DFT results

According to HSE06 hybrid DFT, rhombohedral Bi₂CaTe₄ (R-3m) has an optical dielectric constant of 13.5, an optical refractive index of 3.68, an optical anisotropy Δn of 0.663, a below-gap reflectance of 0.328 and a high-frequency polarizability α_∞ of 46.4 Å³ per formula unit.

According to r2SCAN meta-GGA, orthorhombic La₂TeO₆ (lanthanum orthotellurate) (P2₁2₁2₁) has a conduction-band Fröhlich electron–phonon coupling constant of 2.50, an electron polaron stabilization energy of 154 meV, a conduction-band polaron mass of 1.2 m0 and an averaged LO-phonon energy E_LO of 60 meV.

According to r2SCAN meta-GGA, trigonal BaB₁₂H₁₂ (barium dodecahydro-closo-dodecaborate) (P31c) has a max. polar LO freq. of 2594 cm⁻¹.

At the r2SCAN meta-GGA level, cubic zirconia shows an averaged LO-phonon energy E_LO of 82 meV.